Computed values

Formula	Space group	Case	Method	Valence band maximum below the vacuum level [eV]
RbInBr4 (010) surface	P21/c	t_film = 10.8 Å	GGA-PBEsol	6.8